{"compound": "TlLaTeSe", "space_group": "F-43m", "method": "DFT (r2SCAN)", "mean atomic volume [Å3/atom]": 35.1}